First-principles data

r²SCAN run on RhAuCd2In2 [P4/mmm], SL with (m, n) = (4, 4) finished: volume = 22.2 Å³ per atom
LDA (VWN) run on Pd5Ru [Cmmm] finished: near-Fermi-level density of states (DOS, window half-width ≈ 0.4 eV) = 1.579 states/eV per atom
MS2 run on Ba2MoWO8 [I-4], 1 + 1 superlattice (remark: doubtful: it includes the strain energy of another functional's geometry) finished: ΔH_f = -2.60 eV atom⁻¹
PET-OMAD-S (machine-learned potential) run on Hf2CuPd [P4mm], SL with (m, n) = (1, 1) finished: bulk modulus = 135 GPa
DFT-LDA run on Nb2Co3Ge [P63/mmc] finished: calculated energy band gap = 0.00 eV
GGA-PBEsol run on HgInGaS4 [P2], SL with (m, n) = (2, 2) finished: mean In–neighbor distance (4 nearest neighbors) = 2.470 Å, mean Ga–neighbor distance (4 nearest neighbors) = 2.293 Å
MACE-MPA-0 (machine-learned potential) run on Cu2PdAuSn2 [P4/nmm], SL with (m, n) = (2, 2) finished: volume = 18.0 Å³ per atom
SevenNet-0 (machine-learned potential) run on NbNi2 [Immm] finished: ΔH_f = -0.23 eV atom⁻¹